Mo2CSi (P-6m2, no. 187) by r²SCAN -> density of states within about 0.2 eV of the Fermi level 0.351 states/eV per atom, mean Fermi velocity 4.513 10⁵ m/s, shear modulus (Hill average) 154.5 GPa, Young's modulus (Hill average) 389.0 GPa, elastic constant C11 407.8 GPa, elastic constant C12 174.4 GPa